When cadmium at the indium position (Cd_In) (site 2 of 2) in In₃AlSb₄ in No. 121 (substitution level 1/12) is calculated with GGA-PBEsol, the substitutional energy is 0.47 eV.
When yttrium at the niobium position (Y_Nb) in NbS in No. 156 (substitution level 1/18) is calculated with GGA-PBEsol, the substitutional energy is -1.24 eV.
When calcium at the yttrium position (Ca_Y) in tetragonal Ba₂YTaO₆ (substitution level 1/4) is calculated with MACE-MPA-0 (machine-learned potential), the substitutional energy is 2.69 eV.
We ran MS-PBEl on indium at the germanium position (In_Ge) in La₂Ni₂GeAs in No. 187 (substitution level 1/4) (remark: doubtful: it includes the strain energy of another functional's geometry) and found that its substitutional energy is 1.41 eV.
We ran HSE06 hybrid DFT on Ge substituting for P (site 1 of 2) in Al5P2As2Sb in Cm (1 in 10) (remark: doubtful: it includes the strain energy of another functional's geometry) and found that its substitutional energy is 2.28 eV.
When aluminum at the zinc position (Al_Zn) in ZnSb₂ in No. 96 (substitution level 1/8) is calculated with HSE06 hybrid DFT (remark: doubtful: it includes the strain energy of another functional's geometry), the substitutional energy is 0.67 eV.
We ran r2SCAN meta-GGA on chlorine at the sulfur position (Cl_S) (next to 4 Ag and 2 Y) in CaYAgS₃ in No. 12 (substitution level 1/18) and found that its substitutional energy is 0.50 eV.
When chlorine at the sulfur position (Cl_S) (site 3 of 5) in a sheet of Hf₂Zr₂S₅Te₃ (substitution level 1/15) is calculated with MACE-MPA-0 (machine-learned potential), the substitutional energy is -0.70 eV.
When yttrium at the ytterbium position (Y_Yb) in YbOs₂ in No. 194 (substitution level 1/12) is calculated with PET-OMat-S (machine-learned potential), the substitutional energy is 0.14 eV.
We ran HSE06 hybrid DFT on chlorine at the sulfur position (Cl_S) (next to 1 Ag, 1 Sc and 2 Sn) in ScAgSnS₄ in No. 74 (substitution level 1/16) (remark: doubtful: it includes the strain energy of another functional's geometry) and found that its substitutional energy is -0.31 eV.
We ran GGA-PBEsol on K substituting for Sr in Sr2TiRuO6 in Fm-3m (1 in 8) and found that its substitutional energy is 2.88 eV.
When Hf substituting for Mo (next to 9 Ge) in TaMo3Ge7Si in Pm (1 in 6) is calculated with r2SCAN meta-GGA, the substitutional energy is -0.02 eV.
When magnesium at the aluminum position (Mg_Al) (site 2 of 6) in GaAl₆NP₆ in No. 8 (substitution level 1/18) is calculated with TM (remark: doubtful: it includes the strain energy of another functional's geometry), the substitutional energy is 1.18 eV.
We ran PET-OMat-S (machine-learned potential) on germanium at the tin position (Ge_Sn) in Au₂AgIn₂Sn in No. 115 (substitution level 1/4) and found that its substitutional energy is 0.48 eV.
When germanium at the silicon position (Ge_Si) in Pd₁₃Si₂ in No. 2 (substitution level 1/4) is calculated with r2SCAN meta-GGA, the substitutional energy is 0.64 eV.
When silicon at the platinum position (Si_Pt) in NiAs-type PtSn in No. 194 (substitution level 1/16) is calculated with HSE06 hybrid DFT (remark: doubtful: it includes the strain energy of another functional's geometry), the substitutional energy is 2.53 eV.
We ran SOGGA on hydrogen at the nitrogen position (H_N) in delta′-NbN in No. 194 (substitution level 1/18) (remark: doubtful: it includes the strain energy of another functional's geometry) and found that its substitutional energy is 2.93 eV.
When bromine at the sulfur position (Br_S) in Cd₃SSeTe in No. 186 (substitution level 1/6) is calculated with r2SCAN+rVV10 (remark: doubtful: it includes the strain energy of another functional's geometry), the substitutional energy is 0.71 eV.
We ran HSE06 hybrid DFT on S substituting for Se (next to 4 Zn) in CdZn2Se2Te in Cm (1 in 12) (remark: doubtful: it includes the strain energy of another functional's geometry) and found that its substitutional energy is 0.02 eV.
When bismuth at the germanium position (Bi_Ge) (next to 2 Ge and 2 Sn) in SnGe in No. 8 (substitution level 1/18) is calculated with HSE06 hybrid DFT, the substitutional energy is 0.57 eV.
When tin at the thallium position (Sn_Tl) in Hf₂TlC MAX phase (substitution level 1/8) is calculated with PET-MAD-S 1.6 (machine-learned potential), the substitutional energy is -0.49 eV.
We ran r2SCAN meta-GGA on zinc at the gold position (Zn_Au) in NbAu₂ in No. 191 (substitution level 1/18) and found that its substitutional energy is -0.05 eV.
We ran vdW-DF2 on carbon at the oxygen position (C_O) in Ba₄In₂O in No. 11 (substitution level 1/4) (remark: doubtful: it includes the strain energy of another functional's geometry) and found that its substitutional energy is 7.09 eV.
We ran WC on Pt substituting for Ag in Ag2CO3 in P21/m (1 in 12) (remark: doubtful: it includes the strain energy of another functional's geometry) and found that its substitutional energy is 1.28 eV.
We ran GGA-PBEsol on calcium at the silver position (Ca_Ag) in L12 Pt₃Ag in No. 221 (substitution level 1/8) and found that its substitutional energy is -1.99 eV.
We ran GGA-PBEsol on barium at the rubidium position (Ba_Rb) in Rb₂Ag₂ZrSe₂Te₂ in No. 5 (substitution level 1/8) (remark: doubtful: it includes the strain energy of another functional's geometry) and found that its substitutional energy is -0.10 eV.
We ran MS-B86bl on Al substituting for Sn in SiSn in Pmna (1 in 16) (remark: doubtful: it includes the strain energy of another functional's geometry) and found that its substitutional energy is -0.26 eV.
When arsenic at the tellurium position (As_Te) (site 5 of 6) in MgZn₅Te₆ in No. 156 (substitution level 1/18) is calculated with GGA-PBEsol, the substitutional energy is 1.24 eV.
We ran r2SCAN+rVV10 on iron at the platinum position (Fe_Pt) in 1T-PtS₂ (substitution level 1/9) and found that its substitutional energy is 0.65 eV.
When As substituting for Se (site 2 of 3) in Tl2GeSe3 in P-1 (1 in 18) is calculated with GGA-PBEsol, the substitutional energy is 1.59 eV.
We ran GGA-PBEsol on tin at the gallium position (Sn_Ga) in LiZn₂GaSe₄ in No. 121 (substitution level 1/4) and found that its substitutional energy is 1.42 eV.
We ran r2SCAN+D3(BJ) on gallium at the indium position (Ga_In) (6-fold site) in LaPdIn₄ in No. 11 (substitution level 1/16) and found that its substitutional energy is 0.33 eV.